Calculated properties

| formula | space group | method | remark | heat of formation [eV atom⁻¹] |
|---|---|---|---|---|
| orthorhombic Be1 Cd1 S1 Se1 | Pmn21 | PET-OMat-S (machine-learned potential) | - | -0.71 |
| rhombohedral ordered In0.8Ga0.2N | R3m | rVV10 | doubtful: it includes the strain energy of another functional's geometry | -0.02 |
| hexagonal Au3 In1 Pd2 | P-6m2 | MS-PBEl | - | -0.12 |
| cubic C1 S2 | Pa-3 | LDA | - | 0.35 |
| orthorhombic Ba1 Cd2 O3 | Immm | HSE | - | -1.48 |
| monoclinic Bi4 Cl3 I1 Se4 | Cm | PET-MAD-S 1.6+D3(BJ) (machine-learned potential) | - | -0.76 |
| tetragonal Al1 Co4 Ga5 Rh2 | I4/mmm | HSE | doubtful | -0.49 |
| trigonal C1 V1 W1 | P-3m1 | GGA-PBEsol | - | -0.35 |
| rhombohedral Hg1 Mn3 S2 Se2 | R3m | SevenNet-0 (machine-learned potential) | not the ground state | -0.35 |
| orthorhombic Pb1 Se1 Sn3 Te3 | Amm2 | WC | doubtful: it includes the strain energy of another functional's geometry | -0.33 |
| hexagonal In1 O2 Pd1 | P63/mmc | SevenNet-l3i5 (machine-learned potential) | - | -1.01 |
| orthorhombic Ge2 Lu1 Sc1 | Amm2 | AM05 | - | -0.87 |